BaSr₃SiGe₃ [Pmm2, orthorhombic] / PET-MAD-S 1.6 (machine-learned potential) / average volume per atom 29.6 Å³/atom
GaAl₃PAs₃ [Pmm2, orthorhombic] / DFT (PBEsol) / average volume per atom 22.2 Å³/atom
NbWS₃Te [P3m1, trigonal] / HSE06+D3(BJ) / average volume per atom 18.8 Å³/atom
Ti₃AuN [Pm3̄m, cubic], +2% biaxial strain in the (001) plane / PET-OMat-S (machine-learned potential) / average volume per atom 14.5 Å³/atom
CoPt₈ [I4/mmm, tetragonal], -0.75% biaxial strain in the (001) plane / MEAM (force field) / average volume per atom 14.7 Å³/atom
Ga₂AlBSb₄ [P3m1, trigonal] / DFT (LDA) / average volume per atom 25.4 Å³/atom
LaFeIrSi₂ [I4̄m2, tetragonal] / DFT (r2SCAN) / average volume per atom 17.0 Å³/atom
Nb₃MoW₂Ru₃Ni₃ [P1̄, triclinic] / hybrid DFT (HSE06) / average volume per atom 14.1 Å³/atom
2H-SnS₂, -1% uniaxial strain along [1-100] / rev-vdW-DF2 / average volume per atom 22.9 Å³/atom
Y₂NiZn [Fm3̄m, cubic] / r2SCAN+rVV10 / average volume per atom 20.5 Å³/atom
YTiAl [P4/nmm] / r2SCAN+SOC / average volume per atom 22.7 Å³/atom
Rh₅Sn₃ [Cmmm, orthorhombic] / r2SCAN+SOC / average volume per atom 16.0 Å³/atom